Computed values

At the PET-OMat-S (machine-learned potential) level, orthorhombic HfTi2Fe3Al6 in No. 44 (on the lattice of HfTi2Ru3Al6) shows a lowest optical phonon at the zone centre (negative if imaginary) of 75.93 cm⁻¹.

At the HSE06 level, tetragonal VTi2W3 in No. 123 shows a lowest optical phonon at the zone centre (negative if imaginary) of -37.76 cm⁻¹.